Computed values

Calculations on the reaction NO* → N* + O* on Mo/Si-terminated tetragonal MoSi2(110) with optB88-vdW//rev-vdW-DF2 (remark: not checked against measurements) yield a ΔE_rxn (species adsorbed separately) of -2.62 eV.
With optB88-vdW//rev-vdW-DF2, we obtain for the reaction cyclo[C(CHC)CHCHCHCHCH]* + O* → cyclo[C(CC)CHCHCHCHCH]* + OH* on Ru(10-15) (remark: not checked against measurements) a ΔE_rxn (species adsorbed separately) of 0.51 eV.